Calculated properties

compound, symmetry, functional, remark, result
rhombohedral Co1 Cu3 Ni1 Ta1, R3m, EAM (force field), -, highest phonon frequency at q = 0 for the cell used in the calculation 431.8 cm-1; alloy formation enthalpy from the F4̄3m parent compounds TaNiCu₄ and TaNiCo₄ 7.004 meV/atom
Zr2PdSi2, C2/m, PET-OMat-S (machine-learned potential), -, highest phonon frequency at q = 0 for the cell used in the calculation 417.5 cm-1
BeCdGeS3O, P1, r2SCAN, -, highest phonon frequency at q = 0 for the cell used in the calculation 802.2 cm-1; alloy formation enthalpy from the I4̄ parent compounds BeCdGeO₄ and BeCdGeS₄ 39.33 meV/atom
nadorite (PbSbO₂Cl), -, r2SCAN, -, highest phonon frequency at q = 0 for the cell used in the calculation 578.7 cm-1
monoclinic Ba2 Bi1 O6 Sb1, C2/m, HSE06, -, highest phonon frequency at q = 0 for the cell used in the calculation 699.9 cm-1; alloy formation enthalpy from the P1̄ parent compounds BaBiO₃ and BaSbO₃ -142.7 meV/atom
triclinic As3 Ba2 Bi2 Sb1, P1, PBEsol, -, highest phonon frequency at q = 0 for the cell used in the calculation 211.0 cm-1; alloy formation enthalpy from the C2/m parent compounds BaAs₂Bi and BaSb₂Bi 5.369 meV/atom
monoclinic Pd1 V1, P2/m, SevenNet-l3i5 (machine-learned potential), "doubtful: the cells may differ in a second way, such as a distortion that only some of them made, so their differences needn't come from the stated change", highest phonon frequency at q = 0 for the cell used in the calculation 226.6 cm-1
monoclinic Ge2 S2 Se1 Te1, Cm, LDA, -, highest phonon frequency at q = 0 for the cell used in the calculation 394.5 cm-1
tetragonal Ir1 Ru1 Sr4, P4/mmm, PET-OMat-S (machine-learned potential), -, highest phonon frequency at q = 0 for the cell used in the calculation 151.0 cm-1
TaRh2Al3, P4/mmm, MACE-MPA-0 (machine-learned potential), -, highest phonon frequency at q = 0 for the cell used in the calculation 360.6 cm-1
cubic Cd3 S4 Zn1, P4̄3m, r2SCAN, -, highest phonon frequency at q = 0 for the cell used in the calculation 299.1 cm-1
tetragonal Be1 Na2 Se4 Si1, I4̄, PBEsol, -, highest phonon frequency at q = 0 for the cell used in the calculation 500.4 cm-1
monoclinic Ni1 Pt4, C2/m, PET-OMat-S (machine-learned potential), -, highest phonon frequency at q = 0 for the cell used in the calculation 246.8 cm-1
cubic Ni2 Ta1, Fd3̄m, EAM (force field), -, highest phonon frequency at q = 0 for the cell used in the calculation 418.2 cm-1
monoclinic Ag1 Br2 Cl1 Pb1, Pm, r2SCAN, -, highest phonon frequency at q = 0 for the cell used in the calculation 173.6 cm-1; alloy formation enthalpy from the Pm parent compounds AgPbBr₃ and AgPbCl₃ 5.620 meV/atom
monoclinic Ga1 O4 V1, C2/m, MACE-MPA-0 (machine-learned potential), -, highest phonon frequency at q = 0 for the cell used in the calculation 905.5 cm-1